First-principles data

Compound	Theory	Cl-H distance in the transition state (breaking bond) [Å]	Magnitude of the transition state's imaginary frequency (rigid slab) [cm-1]	Net Bader charge on the adsorbate in the transition state [e]	Zero-point correction to the forward barrier [eV]
the reaction HCl* → Cl* + H* on Si-terminated tetragonal MoSi2(112)	rev-vdW-DF2	1.47	286	-0.22	-0.07